Computed values

| Formula | System | Theory | Remark | Ea for desorption of the gaseous product (Arrhenius, 250 °C) [eV] | log10 of the attempt frequency for desorption of the volatile product in s⁻¹ at 250 °C | Decadic logarithm of the rate constant for release of the gaseous product from the surface in s⁻¹ at 250 °C |
|---|---|---|---|---|---|---|
| methylated amorphous SiO2 with 2.8 × 10¹⁴ Si-CH3/cm² and 1.4 × 10¹⁴ OH/cm² (SiOCH model) | reaction [C8H17O3P]H* + Ru(EtCp)2 → [C8H17O3P]Ru(EtCp)* + EtCpH (Ru(EtCp)2 = bis(ethylcyclopentadienyl)ruthenium) at a full inhibitor layer of octylphosphonic acid (bound by OctPO3H2 + OH* → PC8H18O3* + H2O; 0.7 per nm²), 1.45 nm² surface unit cell, gas-phase pressure of 10 Pa | transition-state theory on r²SCAN+rVV10 | not checked against measurements; one patch of a glass that a learned potential made; the separated products may be too high; the slab may have a lower form; with estimated vibrations | 1.68 | 19.2 | 3.1 |